Computed values

Crystal, Space group, Method, Remark, Result
Tl4Ac3ScS8, R-3m, r2SCAN+rVV10, -, atomic volume 28.9 Å³ per atom
CoIrPt, I4mm, r²SCAN, -, ⟨q_Bader⟩(Co) 0.54 e; ⟨q_Bader⟩(Ir) -0.21 e; ⟨q_Bader⟩(Pt) -0.33 e
TiPd4Zn2Sn, P4/mmm, r²SCAN, "metallic, and in good metals electrons carry most of the heat", B/G 5.66; P-wave velocity V_P 4.41 km/s; shear sound velocity 1.67 km/s; mean sound velocity v_m 1.89 km/s; Debye temperature 227 K; amorphous limit of the lattice thermal conductivity 0.70 W/mK
Cd2Pt3O8, R-3m, r²SCAN, -, electron band mass 1.30 m₀
TiTaMoRu, P4mm, r²SCAN, -, D(E_F) 0.76 per eV per atom
ZrAu2Zn3, P6/mmm, r²SCAN, -, imaginary part of the dielectric constant due to interband transitions at 0.5 eV 37; imaginary part of the dielectric constant due to interband transitions at 0.75 eV 49; imaginary part of the dielectric constant due to interband transitions at 1 eV 43; imaginary part of the dielectric constant due to interband transitions at 1.25 eV 28; imaginary part of the dielectric constant due to interband transitions at 1.5 eV 24; imaginary part of the dielectric constant due to interband transitions at 2 eV 16
ordered BaTe0.25S0.75, Cmmm, r2SCAN+rVV10, -, energy separation between the two highest valence bands 0.07 eV
C14H10O2, P-1, r2SCAN+rVV10, -, energy separation between the two highest valence bands 0.00 eV